First-principles data

## RbClO4 (Pnma)
DFT-r2SCAN results
lattice vibrational free energy at 50 K: 80 meV atom⁻¹
lattice vibrational free energy at 100 K: 75 meV atom⁻¹
lattice vibrational free energy at 200 K: 58 meV atom⁻¹
lattice vibrational free energy at 298 K: 33 meV atom⁻¹
lattice vibrational free energy at 600 K: -74 meV atom⁻¹
lattice vibrational free energy at 1000 K: -269 meV atom⁻¹

## YAl3N4 (Cm), evaluated at temperature T = 300 K
DFT-r2SCAN results
frequency ω at which the normalized cumulative κ_L reaches 50%: 109 1/cm
frequency ω at which the normalized cumulative κ_L reaches 90%: 319 1/cm